DFT results

Formula; Case; Functional; Remark; Result
In0.25Al0.5625Ga0.1875As0.3125Sb0.6875/InAs interface on GaSb(110); -; HSE06+SOC; -; "VBM of In0.25Al0.5625Ga0.1875As0.3125Sb0.6875 relative to InAs 0.251 eV; calculated E_g(InAs) 0.253 eV"
PdSi/AlN(0001) interface; -; r²SCAN; -; γ_int 1.68 J/m2
In in place of Si at the interface of WSi2(110) on Si(111); 1.95×10¹⁴ per cm²; HSE; "an idealized interface; the same calculation in r2SCAN failed its lab check"; "n-type SBH 0.64 eV; Schottky barrier height to p-type material, φ_Bp 0.52 eV"
P63mc MoN(11-20) on R-3m RbTmO2(0001); -; r2SCAN+rVV10 with HSE06 band edges; "this method failed a lab check: a barrier's change between two metals on one substrate; 4f levels left out"; "n-type barrier height 4.36 eV; p-type barrier height 0.76 eV"